When a Mg-for-Zn substitution ($\mathrm{Mg_{Zn}}$) in BaSr$_{2}$Zn (C2/m) (substitution level 1/8) is calculated with HSEsol, the electronic DOS in a window of about ±0.4 eV centered on the Fermi energy is 0.852 states/eV per atom.
When the (010) surface of ordered Ga$_{0.75}$Al$_{0.25}$N (Cm) (7.9 Å thick film) is calculated with r2SCAN+D3(BJ), the conduction band minimum below the vacuum level is 3.62 eV.